crystal; space group; case; method; lowest zone-center optical phonon frequency (MLIP, imaginary shown as negative) [cm⁻¹]; highest zone-centre mode wavenumber from an ML force field neglecting LO/TO splitting [cm⁻¹]; lowest phonon frequency at cell-doubling wavevectors from a machine-learning potential (negative if imaginary) [cm⁻¹]; most negative phonon frequency (MLIP, 0 if no imaginary modes) [cm⁻¹]; maximum phonon frequency (machine-learning potential) [cm⁻¹]; first moment of the normalised phonon DOS from a machine-learned potential [cm⁻¹]
SnRe₃As₆; No. 166; element: Sn; a learned potential, harmonic, on a structure that the potential relaxed and DFT didn't; 75; 274; 70; 0; 283; 188